Simulation summary

With r2SCAN, we obtain for Cu2Se3S in Pm an interband ε2 (3 eV) of 9.8 and an interband ε2 (5 eV) of 6.6. Calculations on Ag4Sn3Te8 in R-3m with r2SCAN+rVV10 yield an interband ε2 (3 eV) of 14 and an interband ε2 (5 eV) of 8.0. Calculations on NbW4Cr in P4/mmm with r2SCAN yield an interband ε2 (0.5 eV) of 30, an interband ε2 (0.75 eV) of 30, an interband ε2 (1 eV) of 37, an interband ε2 (1.25 eV) of 40, an interband ε2 (1.5 eV) of 37 and an interband ε2 (2 eV) of 25. With r2SCAN+rVV10, we obtain for PtTe5 in P2/m an interband ε2 (0.5 eV) of 38, an interband ε2 (0.75 eV) of 49, an interband ε2 (1 eV) of 56, an interband ε2 (1.25 eV) of 63, an interband ε2 (1.5 eV) of 54 and an interband ε2 (2 eV) of 27. With r2SCAN, we obtain for SrF in Fddd an interband ε2 (3 eV) of 0.64 and an interband ε2 (5 eV) of 1.1. Calculations on Pb2SbAt in R-3m with r2SCAN+rVV10 yield an interband ε2 (0.5 eV) of 2.7, an interband ε2 (0.75 eV) of 5.6, an interband ε2 (1 eV) of 8.5, an interband ε2 (1.25 eV) of 12, an interband ε2 (1.5 eV) of 21 and an interband ε2 (2 eV) of 40. With r2SCAN, we obtain for La7Co2Sn3 in Cmmm an interband ε2 (0.5 eV) of 48, an interband ε2 (0.75 eV) of 47, an interband ε2 (1 eV) of 42, an interband ε2 (1.25 eV) of 28, an interband ε2 (1.5 eV) of 25 and an interband ε2 (2 eV) of 20. Calculations on MnNiPdAl in F-43m with r2SCAN yield an interband ε2 (3 eV) of 8.1 and an interband ε2 (5 eV) of 6.3. Calculations on ScAg4 in I4/m with r2SCAN yield an interband ε2 (3 eV) of 13 and an interband ε2 (5 eV) of 5.6. With r2SCAN, we obtain for Mg3Ag2Al in P4/mmm an interband ε2 (0.5 eV) of 105, an interband ε2 (0.75 eV) of 40, an interband ε2 (1 eV) of 43, an interband ε2 (1.25 eV) of 45, an interband ε2 (1.5 eV) of 46 and an interband ε2 (2 eV) of 18. Calculations on Ca3Ni7Sn2 in R-3m with r2SCAN yield an interband ε2 (0.5 eV) of 87, an interband ε2 (0.75 eV) of 54, an interband ε2 (1 eV) of 40, an interband ε2 (1.25 eV) of 27, an interband ε2 (1.5 eV) of 22 and an interband ε2 (2 eV) of 14. With r2SCAN, we obtain for Ba3Ag2In9 in Immm an interband ε2 (0.5 eV) of 63, an interband ε2 (0.75 eV) of 43, an interband ε2 (1 eV) of 40, an interband ε2 (1.25 eV) of 40, an interband ε2 (1.5 eV) of 32 and an interband ε2 (2 eV) of 25. Calculations on Cu4Si in I4/m with r2SCAN yield an interband ε2 (0.5 eV) of 88, an interband ε2 (0.75 eV) of 50, an interband ε2 (1 eV) of 25, an interband ε2 (1.25 eV) of 11, an interband ε2 (1.5 eV) of 7.0 and an interband ε2 (2 eV) of 6.3. With r2SCAN, we obtain for Y3Al4 in Cmcm an interband ε2 (0.5 eV) of 96, an interband ε2 (0.75 eV) of 46, an interband ε2 (1 eV) of 32, an interband ε2 (1.25 eV) of 22, an interband ε2 (1.5 eV) of 17 and an interband ε2 (2 eV) of 15. With r2SCAN, we obtain for NiRhPt6 in P4/mmm an interband ε2 (0.5 eV) of 168, an interband ε2 (0.75 eV) of 82, an interband ε2 (1 eV) of 54, an interband ε2 (1.25 eV) of 43, an interband ε2 (1.5 eV) of 36 and an interband ε2 (2 eV) of 28. Calculations on Sr3Al2TiO9 in P-3m1 with r2SCAN yield an interband ε2 (3 eV) of 0.24 and an interband ε2 (5 eV) of 2.7. With r2SCAN+U, we obtain for Mn2AlO6 in P-31m an interband ε2 (0.5 eV) of 7.3, an interband ε2 (0.75 eV) of 9.8, an interband ε2 (1 eV) of 4.4, an interband ε2 (1.25 eV) of 5.5, an interband ε2 (1.5 eV) of 2.4 and an interband ε2 (2 eV) of 1.0. Calculations on PtB in P-1 with r2SCAN yield an interband ε2 (3 eV) of 16 and an interband ε2 (5 eV) of 11. Calculations on IrPt2Zn6 in C2/m with r2SCAN yield an interband ε2 (0.5 eV) of 80, an interband ε2 (0.75 eV) of 42, an interband ε2 (1 eV) of 30, an interband ε2 (1.25 eV) of 25, an interband ε2 (1.5 eV) of 20 and an interband ε2 (2 eV) of 17. With r2SCAN, we obtain for Ca3Pt3Ga8 in C2/m an interband ε2 (0.5 eV) of 70, an interband ε2 (0.75 eV) of 56, an interband ε2 (1 eV) of 44, an interband ε2 (1.25 eV) of 40, an interband ε2 (1.5 eV) of 31 and an interband ε2 (2 eV) of 23. With r2SCAN, we obtain for Ti4C2P in Cmcm an interband ε2 (3 eV) of 16 and an interband ε2 (5 eV) of 10. With r2SCAN, we obtain for CaYPt10 in Pmmm an interband ε2 (3 eV) of 11 and an interband ε2 (5 eV) of 6.6. Calculations on Ba2PdZn2 in C2/m with r2SCAN yield an interband ε2 (3 eV) of 6.0 and an interband ε2 (5 eV) of 3.0. With r2SCAN, we obtain for NbRuPdPt in Pmmm an interband ε2 (0.5 eV) of 33, an interband ε2 (0.75 eV) of 39, an interband ε2 (1 eV) of 44, an interband ε2 (1.25 eV) of 47, an interband ε2 (1.5 eV) of 56 and an interband ε2 (2 eV) of 44.